the reaction RuOF4* → RuOF3* + F* on Ru(0001) precovered with 11.8 Si per nm², 1.02 nm² cell by RPBE//rev-vdW-DF2 (remark: the layer has a lower arrangement that the search missed; the surface itself rearranges; further bonds break past the saddle) => energy of the activated complex relative to the reactant in the gas phase -5.78 eV, transition-state destabilization relative to the clean surface, both energies referenced to the gas (positive = less stable) -2.93 eV
4H-SiC [P63mc], C on Si's site next to O on C's site, 4H polytype, charge +1, spin 1/2, on the hexagonal site of C and the quasi-cubic site of Si, about Cs symmetry, nucleus: Si with 4 C at 1.88 to 1.91 Å, 2.68 Å from the atom with the most spin by r2SCAN on HSE06 geometries => atomic spin population (Voronoi partitioning) 0.035 electrons
wurtzite aluminium nitride, complex of Ca substituting for Al and Si substituting for Al, charge +1, spin 1/2, about C1 symmetry, nucleus: N with 4 Al at 1.86 to 1.90 Å, 2.79 Å from the atom with the most spin by hybrid DFT (HSE06) => net p-electron spin within the atom's projector augmented-wave sphere 0.041 electrons
polar orthorhombic (Pca21) Hf0.5Zr0.5O2 with Sn on 6.25% of the cation sites, uniform switching with polar-spacer interchange, (111) film, ε_biax = 0%, one quasirandom Hf15Zr15Sn2O64 cell by DFT (r2SCAN) (remark: the same calculation in r2SCAN+rVV10 missed its lab check; another path to the same state is lower; real films switch at far lower fields) => E_c,int from the path's maximum slope, forward direction 10.4 MV/cm, intrinsic coercive field for backward switching, from the steepest slope of the energy path 10.1 MV/cm
tantalum diboride [P6/mmm, hexagonal], interstitial Ru (Ru_i) diffusion by DFT (r2SCAN) => m_Ru, lowest-energy state 0 μ_B, relaxation volume Ω_rel of the lowest-energy state 24.6 Å^3, closest Ru-B contact in the lowest-energy structure 1.98 Å
ordered Hf0.5Zr0.5O2 [Pc, monoclinic], complex of Mg substituting for Hf and Si substituting for Hf, polar orthorhombic phase, Hf and Zr in alternate (001) planes, charge -1, spin 1/2, about C1 symmetry, nucleus: Zr with 7 O at 2.10 to 2.22 Å, 2.15 Å from the atom with the most spin by hybrid DFT (HSE06) (remark: this charge is never the stable one; the isotropic part is numerically unsure by about 3 MHz; the isotropic part lacks core polarization) => zirconium-91 principal hyperfine coupling (smallest in magnitude) 7.97 MHz, ⁹¹Zr hyperfine interaction tensor eigenvalue of second-largest magnitude 9.05 MHz, A(⁹¹Zr) principal value (largest in magnitude) 10.1 MHz
polar orthorhombic (Pca21) Hf0.5Zr0.5O2 with Ta on 12.5% of the cation sites and N on 6.25% of the anion sites, 0 GPa, one Hf14Zr14Ta4O60N4 quasirandom supercell, spatially uniform +P to −P switching, cross-plane oxygen motion through Pbcm by r2SCAN+rVV10 => average anion displacement relative to the cations 0.687 Å, path-averaged dynamical charge of the anion -2.03 e
baddeleyite (zirconium(IV) oxide), complex of Al substituting for Zr and Ta substituting for Zr, charge +1, spin 1/2, about C1 symmetry, nucleus: Zr with 7 O at 2.04 to 2.36 Å, 2.36 Å from the atom with the most spin by hybrid DFT (HSE06) (remark: a lower, rearranged state exists; the isotropic part lacks core polarization) => ⁹¹Zr anisotropic hyperfine coupling constant b (A∥ = a + 2b) 0.60 MHz
Sn_3 cluster on the bare TiSi2(001) surface of the C54 phase, energetically preferred 3D or upright adsorption geometry by r2SCAN+rVV10 (remark: the thin slab distorts; the surface is metastable, as it has a lower form) => shortest Sn-Sn distance in the cluster 2.86 Å, min. distance to a surface silicon atom 2.82 Å, net atomic charge summed over the cluster, Bader method -0.27 e, Hirshfeld net spin population N↑ − N↓ of the cluster 0.4 μ_B, cluster/support interaction energy with the isolated cluster kept at its adsorbed geometry (positive for attraction) 3.84 eV
α-aluminum(III) oxide [R-3c, rhombohedral], complex of Si substituting for Al and Zn substituting for Al, charge-state-specific ground-state geometry by hybrid DFT (HSE06) (remark: not checked against measurements) => relaxation volume ΔV_rel of the 0 charge state 1.9 Å^3, rate of change of formation energy with (001) in-plane biaxial tensile strain at charge 0 -52 meV/%, dE_f/dε (uniaxial stress ∥ [100], tensile ε > 0, q = 0) -18 meV/%
reaction Rh(CH2CHCH2)(CO)2* → Rh(CH2CCH2)(CO)2* + H* on Si-terminated MnP-type RhSi(011) (axes b < a < c) precovered with 3.8 N(CH3)2 per nm², supercell area of 1.58 nm² by r2SCAN+rVV10//rev-vdW-DF2 (remark: the same calculation in rev-vdW-DF2 missed its lab check on clean surfaces' barriers; the barrier may be too low, as DFT didn't follow the whole path) => activation barrier relative to the adsorbed reactant 1.91 eV, energy of the activated complex relative to the reactant in the gas phase -0.70 eV, transition-state destabilization relative to the clean surface, both energies referenced to the gas (positive = less stable) 0.49 eV
heavily doped GaP (F-43m) with 1.56% substitution of P by S ([S] = 3.9×10²⁰ cm⁻³), regularly spaced neutral dopants, constrained to the pristine r2SCAN cell, no SO coupling by DFT (r2SCAN) (remark: the same calculation in HSE06 missed its lab check; the sampled k-points may miss some valleys) => optical effective mass of the undoped host with the same number of electrons added in a jellium background 0.396 m₀, unscreened plasma energy E_p of the undoped host with an equal conduction-electron density on a uniform positive background 1.16 eV
atomic I on Si-terminated IrSi(011) (b < a < c setting) with 5.1 F per nm² preadsorbed, supercell area of 1.57 nm² by rev-vdW-DF2 => q_ads (Bader) 0.07 e, work function change upon adsorption, ΔΦ -0.24 eV, harmonic ν_max of the adsorbate 133 cm-1
reaction Cu(hfac)(vtms)* → Cu(hfac)* + vtms* on Al-terminated θ-CuAl2(001) precovered with 21.9 Cu per nm², 1.83 nm² cell, hfac: hexafluoroacetylacetonate, vtms: vinyltrimethylsilane, SiC5H12 by harmonic transition-state theory on rev-vdW-DF2 (remark: this method missed its lab check on clean surfaces' barriers; the surface itself rearranges; counts from the reactant's rearranged layer; the layer is metastable; may be too fast, as any rise to the separated fragments isn't counted) => common logarithm of the reaction probability per molecule striking the surface from the gas at 300 °C 0.0
amorphous phase of In-Ga-Zn-O with 10:1:1 cation stoichiometry, O atom (of a hydroxyl; neighbours Zn at 2.00 Å (which has 5 O), In at 2.24 Å (6 O), In at 2.32 Å (6 O); H at 0.990 Å; 0.99 Å from the defect) at interstitial H (charge +1; as a hydroxyl; nearest metals Zn at 2.5 Å, In at 2.8 Å, In at 2.9 Å, In at 3.0 Å and In at 3.0 Å) by LAK with a full core hole on r2SCAN geometries (remark: such values missed their lab check; a learned potential made the glass; the structure isn't a minimum in HSE06; includes a lasting rearrangement of the glass) => chemical shift of the O K absorption edge onset vs. the same atom with the defect absent 2.22 eV, O K-edge NEXAFS centroid shift referenced to the same atom without the defect 1.12 eV
low-cristobalite SiO2(101) (single-silanol coverage: 4.9 nm⁻²), band of the bend of OH bonded to La and Si (the highest in wavenumber of 3 such; one mode per cell) at the reacting site before the step La-O-H* + Hf(NMe2)4 → La-O-Hf(NMe2)3* + HNMe2 (earlier: LaCp3 binds at O-H and loses Cp as CpH, then H2O replaces the grafted group's Cp with OH, releasing CpH (twice)), 1.6 nm² surface cell by rev-vdW-DF2 (remark: not checked against measurements; other bonds also changed, which the equation doesn't show) => IR intensity per cell with the field normal to the surface 46 km/mol